First-principles data

With SCAN, we obtain for Pt4GeSi3 (R3m, rhombohedral) (remark: doubtful: it includes the strain energy of another functional's geometry) an energy of formation of -0.61 eV per atom.